{"compound": "hafnon (hafnium silicate)", "system": "phosphorus substitutional on silicon paired with a silicon vacancy (P_Si–V_Si), C1-symmetric defect with net charge 0", "method": "PBEsol at r2SCAN's lattice", "⟨d(P–O)⟩ over 4 O neighbors of the defect P [angstrom]": 1.549, "O–O bond length at the defect [angstrom]": 1.323}